compound	method	remark	energy change on moving from the terrace to the foot of the step [eV]
a single Ir adatom at an A step (with a square microfacet) of Cu(111)	DFT-PBEsol	the adatom is metastable, as it's lower once it enters or rearranges the surface	-1.341
one adsorbed Rh atom at an A-type step (square microfacet) of Rh(111) with an alternating Rh–W step edge	DFT-PBEsol	the added element's arrangement is assumed	-1.659
a single Mo adatom at an A step (with a square microfacet) of Ir(111)	DFT-PBEsol	-	-1.569
single adatom of Mo at a step of type A (square microfacet) on Co(0001)	r²SCAN+rVV10	functionals disagree on its spin	-0.813
a single Al adatom at a B step (with a triangular microfacet), with In in every second site of its edge, of Al(111)	DFT-PBEsol	the adatom is metastable, as it's lower once it enters or rearranges the surface; the added element's arrangement is assumed	-0.582
single Mo adatom at a close-packed step on Mo(110) with 50% Sb in the edge row, at every other site	RPBE	the adatom is metastable, as it's lower once it enters or rearranges the surface; the added element's arrangement is assumed	-0.216
a single Ru adatom at a B step (with a triangular microfacet), with Co in every third site of its edge, of Ru(0001)	RPBE	functionals disagree on its spin; the added element's arrangement is assumed	-0.401